First-principles data

Task: estimate the GGA-PBE result for orthorhombic Na5MgSiAs (Pmma).
Answer: computed energy band gap 0.00 eV